| Crystal | Symmetry | System | Theory | Result |
|---|---|---|---|---|
| Ti4Ni2P3 | Amm2, no. 38 | S interstitial (S_i) | r2SCAN | single-atom sulfur binding energy in the host -1.40 eV; ΔV_rel(S_i) 18.5 Å³; change in total magnetic moment of the cell on adding one S atom 0.00 μB |
| Hf6C5N | C2/m, no. 12 | - | r2SCAN | modulus of rigidity (G) 205 GPa; modulus of elasticity 485 GPa |
| Hf2AlGe3 | Amm2, no. 38 | dilute Sn impurity | r2SCAN | E_sol(Sn_Ge) 0.38 eV; heat of solution of tin on the germanium sublattice at the solubility limit 0.38 eV; misfit volume of substitutional tin on the germanium sublattice 7.1 Å³ |
| Ni5Pt6Ge | Immm, no. 71 | - | r2SCAN | largest atomic magnetic moment 1.00 μB; saturation magnetisation μ_0M_s 0.42 T; absolute value of the spin polarization at E_F 64 %; E(lowest non-FM order) − E(FM) 21 meV per magnetic atom |